Computed values

ordered MnIn$_{0.5}$Al$_{0.5}$ (P4/mmm), on the lattice of Mn2InGa by DFT (PBEsol) → lowest optical phonon at the zone centre (negative if imaginary) 121.7 cm⁻¹
Sr3Ag2Mg2P4 (P-3m1) by HSE06 hybrid DFT → lowest optical phonon at the zone centre (negative if imaginary) 56.39 cm⁻¹